## tetragonal Pt5MgSi in P4/mmm
r2SCAN results
orbital-resolved DOS at EF for Pt 5d (eV⁻¹ per Pt atom): 0.61
orbital-resolved DOS at EF for Si 3p (eV⁻¹ per Si atom): 0.31